First-principles data

## K2Cu3RuF12 (R-3m)
r2SCAN+U results
mean atomic volume: 15.4 Å³/atom

## cubic Fr2RbYbCl6 (Fm-3m)
r2SCAN+rVV10 results
modulus of the Yb atomic spin moment with SO coupling: 0.82 Bohr magnetons
total spin mag. moment incl. SO coupling: 0.91 μB per formula unit

## antiperovskite Sm3InN
r2SCAN meta-GGA results
Drude plasma frequency: 3.23 eV
root-mean-square Fermi velocity: 5.18 ×10⁵ m/s
product of electrical resistivity ρ and carrier mean free path λ: 24.4 ×10⁻¹⁶ Ω m²

## orthorhombic C7H7BrSe (Pna21)
r2SCAN+rVV10 results
average Bader volume per C atom: 10.8 Å³
average Bader volume per H atom: 6.2 Å³
average Bader volume per Se atom: 30.1 Å³
average Bader volume per Br atom: 37.4 Å³